Computed values

monoclinic Br9 Cs3 K1 V2 (No. 12) by r2SCAN+U+rVV10 -> calculated band gap 0.1 eV
SnGe4O9 (C2) by HSE06 hybrid DFT -> calculated band gap 4.7 eV
taaffeite (Mg3BeAl8O16) by r2SCAN meta-GGA -> calculated band gap 6.3 eV
orthorhombic In4 S5 Se1 (No. 59) by HSE06 hybrid DFT -> calculated band gap 1.3 eV